1. tetragonal KNaB10C2 (I4/m): G0W0@r2SCAN least direct gap by G0W0 from r2SCAN 2.37 eV, excess of the least direct gap over the band gap by G0W0 from r2SCAN 0.00 eV